Sr-Pd-Pt compound Sr3Pd8Pt in #166 / r2SCAN meta-GGA / interband ε2 (3 eV): 9.4 / interband ε2 (5 eV): 4.8
Cu-Au-Ga compound CuAu5Ga4 in #12 / r2SCAN meta-GGA (remark: metallic, and in good metals electrons carry most of the heat) / bulk over shear modulus: 4.43 / longitudinal sound speed: 3.24 km/s / transverse sound speed: 1.35 km/s / mean sound speed: 1.53 km/s / Debye temperature: 175 K / minimum lattice thermal conductivity: 0.49 W/(m K)
CuGe2Nd2O8 in #8 / r2SCAN meta-GGA / net moment without 4f moments: 0.00 μB per formula unit
C8H18S2Te in #15 / r2SCAN+rVV10 / mean Bader charge (C): -0.01 e / mean Bader charge (H): 0.02 e / mean Bader charge (Te): 0.57 e / mean Bader charge (S): -0.38 e
zirconium aluminum carbide Zr2Al4C5 in #166 / r2SCAN meta-GGA / states at the Fermi level: 0.17 per eV per atom
KNa2TlCl4 in P2/m / r2SCAN+rVV10 shifted to the HSE06 gap / onset of direct absorption at 1 per μm: 4.86 eV / computed onset above band gap: 0.36 eV / onset of direct absorption at 10 per μm: 5.22 eV / direct absorption at 589 nm: 0.00 per μm / efficiency of an ideal solar cell 0.5 μm thick by direct absorption: 0.0 %
AgBrCl2Pb in #11 / r2SCAN+rVV10 / electron density of states mass: 0.46 m_e / effective density of conduction states at 300 K: 7.8e+18 per cm³ / distance to the next conduction band: 1.04 eV / hole mass: 3.1 m_e / hole density of states mass: 6.9 m_e / effective density of valence states at 300 K: 4.5e+20 per cm³
Ba2AgHfSe5 in Cmc21 / r2SCAN+rVV10 / field gradient Vzz (Ag): -6.55 ×10²¹ V/m² / field gradient's asymmetry (Ag): 0.50 / field gradient Vzz (Hf): -12.7 ×10²¹ V/m² / field gradient's asymmetry (Hf): 0.45 / quadrupole coupling size (Hf): 1034 MHz / highest NQR line (Hf): 217 MHz
CaCuGe2O6 in C2/c / r2SCAN+U / other spins edge below the valence band top: 0.27 eV / other spins edge above the conduction band bottom: 1.50 eV
Sr-Co-Sn compound SrCoSn2 in #63 / r2SCAN meta-GGA / formation energy: -0.30 eV/atom
Zr-Au-Zn compound Zr2Au2Zn15 in #166 / r2SCAN meta-GGA / mean interband ε2 from 800 to 2500 nm: 43
Ca4RhZn3 in Pmm2 / r2SCAN meta-GGA / unscreened plasma energy of free electrons: 3.60 eV / least unscreened plasma energy over polarisations: 2.60 eV / lowest plasmon: 10.36 eV / plasmonic quality −ε1/ε2 at 633 nm: 0.78 / sunlight absorbed by an opaque piece: 33 % / daylight through a 10 nm film: 40 %